Q: What does LAK on r2SCAN geometries give for an In atom (bonded to 5 O at 2.04 to 2.26 Å) in InGaZnO4 (amorphous, quench rate = 270 K/ps) (undefected host, quenched structure no. 4) (remark: such values missed their lab check, which had only other elements; a learned potential made the glass)?
A: The C_Q(¹¹⁵In) is -198 MHz.